{"formula": "Ge4Se3S", "sg": "P-1", "case": "O on Se's site, an ordered alloy, on the 2i site with 3 Ge neighbours at a mean 2.56 Å", "xc": "r2SCAN+rVV10", "QTAIM charge of the O atom with the defect in the 0 charge state [e]": -1.27}